Simulation summary

Calculations on SrPdAuSn2 in P4/nmm with DFT (r2SCAN) yield a cell volume per atom of 24.0 A^3/atom.

With PET-OMAD-S (machine-learned potential), we obtain for Si5Ge3SnC in Cm a cell volume per atom of 19.6 A^3/atom.

With PET-MAD-S 1.6 (machine-learned potential), we obtain for MgY3Pd2CuAl2 in Amm2 a cell volume per atom of 20.4 A^3/atom.

With DFT (PBEsol), we obtain for FeCo3Sn4 in Im-3m a cell volume per atom of 15.0 A^3/atom.

With DFT (PBEsol), we obtain for Ba6Sr5Mg in C2/m (remark: doubtful: it relaxed to a cell whose proportions differ from the given one's by over 8%) a cell volume per atom of 52.5 A^3/atom.

With DFT (r2SCAN), we obtain for YScO4 in Cm a cell volume per atom of 11.7 A^3/atom.

Calculations on EuFCl in P4/nmm with DFT (r2SCAN) yield a cell volume per atom of 19.4 A^3/atom.

With PET-MAD-S 1.6 (machine-learned potential), we obtain for Ti4Sb4Te3Se in C2 a cell volume per atom of 23.0 A^3/atom.